Calculations on SrCa3Hf4Sb8 in R-3m (at 2 GPa) with GGA-PBEsol yield a calculated energy band gap of 0.00 eV.

With r²SCAN, we obtain for TaPCl in Cm (+2% biaxial strain in the (001) plane, other dimensions held) a calculated energy band gap of 0.00 eV.

With SCAN, we obtain for CaSnSb2O8 in C2/m a calculated energy band gap of 1.31 eV.

Calculations on Al3B5N5As3 in P3m1 (on the lattice of Al3B5N5P3) with rev-vdW-DF2 yield a calculated energy band gap of 0.00 eV.

With r²SCAN, we obtain for In2SnS in Cm a calculated energy band gap of 0.00 eV.

Calculations on PbCdS2 in I-42d (fixed PbZnS2 cell) with HSE yield a calculated energy band gap of 1.94 eV.

With HSEsol, we obtain for CdSn3S3Te in R3m a calculated energy band gap of 1.14 eV.

Calculations on Ba2ZrO2Se2 in I4/mmm (on the lattice of Sr2ZrO2Se2) with mBEEF yield a calculated energy band gap of 2.06 eV.

Calculations on Sc2AuIn8 in P4/mmm with SG4 yield a calculated energy band gap of 0.00 eV.

With r2SCAN+SOC, we obtain for Pt6GaGe in I-42m (-1.6% (001) biaxial strain) a calculated energy band gap of 0.00 eV.

With PBEsol+DMFT, we obtain for Mn2Ti3GaS8 in R-3m (fixed Mn2Cr3GaS8 cell) a calculated energy band gap of 0.00 eV.

Calculations on Cs2RbMg12As9 in Cmmm with HSE yield a calculated energy band gap of 1.74 eV.

With GGA-PBEsol, we obtain for Ba2CdSe2F2 in P-4m2 (under +3.6% shear between [100] and [001]) a calculated energy band gap of 1.89 eV.

With LDA+U, we obtain for Ag2Co2TeO6 in C2/m a calculated energy band gap of 0.62 eV.

With HSE, we obtain for Pb6STe5 in C2/m a calculated energy band gap of 1.02 eV.

Calculations on Pt5Ni2 in I4/mmm (+1.5% uniaxial strain along [110], other dimensions held) with GGA-PBEsol yield a calculated energy band gap of 0.00 eV.

With GGA-PBEsol, we obtain for Ba2FeO5 in I4mm (spins 120° spiral) a calculated energy band gap of 0.00 eV.

Calculations on Cd3HgS2Se2 in R3m with r²SCAN yield a calculated energy band gap of 0.59 eV.

Calculations on NbSbTe in P4/nmm (on the lattice of PuSbTe) with GGA-PBEsol yield a calculated energy band gap of 0.00 eV.

With r²SCAN, we obtain for In7AlAs8 in Amm2 (fixed In7AlSb8 cell) a calculated energy band gap of 0.00 eV.

With DD-r2SCANH, we obtain for C5H9NO3S in P1 (at 1.5 GPa) a calculated energy band gap of 7.37 eV.

Calculations on Mg4SSe2Te in Ama2 with HSE yield a calculated energy band gap of 2.65 eV.

With HSE, we obtain for BaSnO3 in R-3 (at p = 15 GPa) a calculated energy band gap of 4.88 eV. When BaSnO3 (cubic perovskite, Pm-3m) at ambient pressure is measured, the band gap is 2.99 eV (single crystal, 297 K, indirect, optical transmission).

With r2SCAN+D3(BJ)-ATM, we obtain for TiNb3S4Se4 in P3m1 (at p = 1.5 GPa) a calculated energy band gap of 0.00 eV.